DFT results

formula & symmetry & case & functional & remark & volume [Å³/atom] \\
\hline
monoclinic Ga3As3N8 & Pm & - & PBE & - & 13.0 \\
orthorhombic CdHgZnTe3 & Imm2 & - & Stillinger-Weber (force field) & - & 31.9 \\
monoclinic VW2MoSi8 & P2/m & under biaxial strain of +1% in the (010) plane & PBE & - & 13.7 \\
CuGaSiO4 & Cc & -0.5% biaxial strain in the (001) plane & SevenNet-l3i5 (machine-learned potential) & doubtful: it relaxed to a cell whose proportions differ from the given one's by over 8% & 11.6 \\